Q: What does HSE give for a complex of two neighboring C_S defects, one in each S plane, in free-standing single-layer 2H-MoS$_2$ (remark: not checked against measurements)?
A: The formation energy when neutral (from graphite and α-S) is 7.50 eV.

Task: estimate the r2SCAN ΔSCF on r2SCAN+rVV10 geometries result for a W atom (in F4W; bonded to 4 F, and to 2 O of the surface) of the adsorbed product of the step O-H* + O-WF5* → (O)2WF4* + HF (earlier: WF6 binds at O-H and loses F as HF) on α-cristobalite SiO$_2$(101) with 4.9 Q³ silanols/nm² (areal coverage of 0.61 per square nanometer) (remark: its lab check passed, but had no case like this; its calibration, in a metal, may not carry over; the product may have lower forms; less sure, as electrons probably drifted into a level that the hole pulls down; functionals disagree widely; less sure for a transition metal in a compound).
Answer: E$_B$(W 4f7/2) (adsorbate-free surface E$_{vac}$ = 0, calibrated to one experimental line) 43.54 eV